cesium sulfide (Cs2S2) (space group No. 71), hole carriers by r²SCAN+SOC => highest power factor over relaxation time (300 K) 5.0 ×10¹⁰ W/(m K² s), highest power factor over relaxation time (600 K) 12 ×10¹⁰ W/(m K² s), highest power factor over relaxation time (900 K) 17 ×10¹⁰ W/(m K² s)
barium gallium aluminum sulfide (BaGaAlS4) (space group No. 125), temp. 600 K by r²SCAN+rVV10 => frequency below which heat is carried (50%) 54 cm-1, frequency below which heat is carried (90%) 201 cm-1
Sr3SbBO3 (space group P63/mmc), at 300 K by r2SCAN => frequency below which heat is carried (50%) 56 cm-1, frequency below which heat is carried (90%) 143 cm-1
indium aluminum oxide (In3AlO6) (space group No. 148) by r2SCAN => strongest infrared line 445 cm-1, strongest infrared line's intensity 2043 km/mol, total infrared intensity 7021 km/mol, highest polar longitudinal frequency 685 cm-1